First-principles data

Calculations on interstitial Os (Os<sub>i</sub>) diffusion in TaC (Fm-3m, no. 225) with RPBE on r²SCAN geometries (remark: not checked against measurements) yield a migration energy for three-dimensional diffusion of 1.30 eV and a dissolution energy of Os at the rate-limiting saddle point (reference: bulk osmium) of 11.10 eV.
Calculations on Mn on Mg's site in MgO (Fm-3m) (net spin 3 μB at charge +2 and 4 μB at charge +1) with r²SCAN + one-dimensional multiphonon theory with HSE06 coupling (remark: the carrier changes its orbital on the way; from an extrapolated curve; other routes probably dominate; such values missed their lab check badly, and real capture can be far faster) yield an electron capture cross section by direct multiphonon emission at 300 K for the defect in charge state +2 of 1.9e-22 cm².
With PBEsol on HSE06 geometries, we obtain for a substitutional Be impurity at the Si site paired with a substitutional N impurity at the C site in 4H-SiC (P6<sub>3</sub>mc, no. 186) (4H polytype, charge 0, spin 1/2, on the hexagonal site of C and the hexagonal site of Si, about Cs symmetry, nucleus: Be with 2 C at 1.81 to 1.82 Å and 1 N at 1.89 Å, part of the defect, 2.22 Å from the atom with the most spin) (remark: the sign means little, as η is near 1) a quadrupole interaction constant eQV_zz/h for ⁹Be of 1.12 MHz.
Calculations on Ga on Mg's site in MgZnO2 (Pmc21) (an ordered alloy) with HSE06 + a hydrogenic model with r²SCAN's band mass (remark: the host's gap may be too narrow; this method missed its lab check) yield a (1+/0) defect level above the top of the valence band of 3.78 eV and a (1+/0) defect level below the bottom of the conduction band of 0.08 eV.
Calculations on an O atom (bonded to 2 In and 2 Zn at 1.92 to 2.50 Å) in amorphous In-Zn oxide (In:Zn = 2:1) (defect-free, quenched sample 5) with r2SCAN meta-GGA (remark: such values missed their lab check; a learned potential made the glass) yield a ¹⁷O quadrupole coupling C_Q (eQV_zz/h) of -2.39 MHz and an EFG asymmetry parameter η of 0.54.
With transition-state theory on r²SCAN+rVV10 with PBEsol's prefactor, we obtain for a single Ru adatom at a B step (with a triangular microfacet), with Si in every third site of its edge, of Ru(0001) (remark: this method missed its lab check on barriers; the program warned about an electronic state; functionals disagree on its spin; the slab's magnetism may be an artefact; the added element's arrangement is assumed) an edge-diffusion jump rate per path along the base of the step at 25 °C of 1.5 s⁻¹, an edge-diffusion jump rate per path along the base of the step at 100 °C of 400 s⁻¹, an edge-diffusion jump rate per path along the base of the step at 250 °C of 230000 s⁻¹ and an edge-diffusion jump rate per path along the base of the step at 400 °C of 7.6e+06 s⁻¹.
Calculations on a shorted capacitor of tetragonal (P4mm) KNbO3 (001) between Rh(001) electrodes (16 cation planes thick, ending in NbO2 below and KO above, fcc Rh strained to fit the film, abrupt single-domain model, polarized toward the top interface) with r²SCAN+rVV10 (remark: not checked against measurements; a band edge is near the Fermi level in r2SCAN+rVV10, so carriers may spill into the film) yield an out-of-plane zero-field polarization of the structure at the film center of 36.1 μC/cm².
With r2SCAN meta-GGA, we obtain for a substitutional C impurity at the B site paired with a B vacancy in BN (F-43m, no. 216) (charge +1, Cs symmetry, atom: the defect's C, with 4 N as neighbours) an Einstein frequency along the stiffest axis (all other atoms fixed) of 956 1/cm, a single-atom vibrational frequency along the axis of intermediate stiffness with all other atoms frozen of 948 1/cm and a ν̃_E (softest axis, all other atoms fixed) of 879 1/cm.